Simulation summary

- [Hf(C$_4$H$_3$O$_5$)(OH)(H$_2$O)$_3$] in aqueous solution, distorted capped octahedral, singlet, ligand bound by 1 alcohol O and 2 carboxyl O; ligand, in any protonation state: L-malate: ωB97M-V/SMD//B3LYP-D4 with no outer waters Hf–O Wiberg bond order to the ligand's alcohol group 0.73, min. Wiberg BO for Hf–O(carboxyl) 0.42, maximum Hf–O(carboxyl) Wiberg bond index (WBI) 0.54, Hf–hydroxido Wiberg BO 0.79, min. Hf–O(aqua) Wiberg bond order (WBO) 0.34, WBI_max(Hf–OH₂) 0.36